1. LaIrB [Cmce]: DFT-r2SCAN net transport spin polarization along the majority-spin direction 0.0 %, minimum directional plasma frequency 2.43 eV, maximum plasma frequency over all directions 2.80 eV, resistivity–mean free path product 25.5 10⁻¹⁶ Ω m², ρλ figure of merit along the optimum axis 21.8 10⁻¹⁶ Ω m², ρ × λ (worst-case axis) 27.9 10⁻¹⁶ Ω m²
2. Nb3Bi [Pm-3n]: DFT-r2SCAN net transport spin polarization along the majority-spin direction 0.0 %
3. Na5BaHg2 [P4/mmm]: r²SCAN+rVV10 net transport spin polarization along the majority-spin direction 0.0 %
4. Fe3Ge [Fm-3m]: DFT-PBE net transport spin polarization along the majority-spin direction 28 %, difference in squared plasma frequency (majority spin minus minority spin) 5.6 eV²
5. ScHfReC3 [P-6m2]: DFT-r2SCAN net transport spin polarization along the majority-spin direction 0.0 %, minimum directional plasma frequency 0.28 eV, maximum plasma frequency over all directions 2.70 eV, resistivity–mean free path product 58.1 10⁻¹⁶ Ω m², ρλ figure of merit along the optimum axis 38.9 10⁻¹⁶ Ω m², Fermi velocity 5.66 10⁵ m/s
6. LiW3O9 [P-3m1]: DFT-r2SCAN net transport spin polarization along the majority-spin direction 0.0 %, minimum directional plasma frequency 4.13 eV, maximum plasma frequency over all directions 4.14 eV, resistivity–mean free path product 23.0 10⁻¹⁶ Ω m², ρλ figure of merit along the optimum axis 22.9 10⁻¹⁶ Ω m², ρ × λ (worst-case axis) 23.2 10⁻¹⁶ Ω m²
7. Y5Ir3 [P63/mcm]: r²SCAN+rVV10 net transport spin polarization along the majority-spin direction 0.0 %, rms Fermi velocity 2.67 10⁵ m/s, minimum directional plasma frequency 2.03 eV, resistivity–mean free path product 31.1 10⁻¹⁶ Ω m², ρλ figure of merit along the optimum axis 25.1 10⁻¹⁶ Ω m², ρ × λ (worst-case axis) 35.3 10⁻¹⁶ Ω m²
8. ScIrSn [Pnma]: DFT-r2SCAN net transport spin polarization along the majority-spin direction 0.0 %, minimum directional plasma frequency 0.89 eV, maximum plasma frequency over all directions 0.98 eV, resistivity–mean free path product 122.8 10⁻¹⁶ Ω m², ρλ figure of merit along the optimum axis 101.2 10⁻¹⁶ Ω m², ρ × λ (worst-case axis) 178.6 10⁻¹⁶ Ω m²
9. YHg2 [P6/mmm]: r²SCAN+rVV10 net transport spin polarization along the majority-spin direction 13 %, rms Fermi velocity 7.05 10⁵ m/s, minimum directional plasma frequency 4.53 eV, resistivity–mean free path product 13.1 10⁻¹⁶ Ω m², ρλ figure of merit along the optimum axis 8.4 10⁻¹⁶ Ω m², ρ × λ (worst-case axis) 18.3 10⁻¹⁶ Ω m²
10. AcCuBi2 [P4/nmm]: DFT-PBEsol net transport spin polarization along the majority-spin direction 0.0 %, intermediate plasma frequency ωp normalized to the smallest ωp 2.7
11. Hf3InC2 MAX phase: r²SCAN+rVV10 net transport spin polarization along the majority-spin direction 0.0 %, rms Fermi velocity 5.92 10⁵ m/s, minimum directional plasma frequency 1.49 eV, resistivity–mean free path product 23.2 10⁻¹⁶ Ω m², ρλ figure of merit along the optimum axis 16.6 10⁻¹⁶ Ω m², ρ × λ (worst-case axis) 109.7 10⁻¹⁶ Ω m²
12. Ho2CuSb4 [P42/nmc]: r²SCAN+rVV10 net transport spin polarization along the majority-spin direction 0.0 %, rms Fermi velocity 8.74 10⁵ m/s, minimum directional plasma frequency 1.60 eV, resistivity–mean free path product 18.8 10⁻¹⁶ Ω m², ρλ figure of merit along the optimum axis 13.1 10⁻¹⁶ Ω m², ρ × λ (worst-case axis) 129.8 10⁻¹⁶ Ω m²
13. SrInSn [P63mc]: DFT-PBE net transport spin polarization along the majority-spin direction 0.0 %
14. UGa3 [Pm-3m]: DFT-r2SCAN net transport spin polarization along the majority-spin direction 0.0 %, minimum directional plasma frequency 5.16 eV, maximum plasma frequency over all directions 5.16 eV, resistivity–mean free path product 13.5 10⁻¹⁶ Ω m², ρλ figure of merit along the optimum axis 13.5 10⁻¹⁶ Ω m², ρ × λ (worst-case axis) 13.5 10⁻¹⁶ Ω m²
15. HfCu2Si2 [I4/mmm]: DFT-r2SCAN net transport spin polarization along the majority-spin direction 0.0 %
16. BaCaCu2P2 [P-3m1]: DFT-r2SCAN net transport spin polarization along the majority-spin direction 0.0 %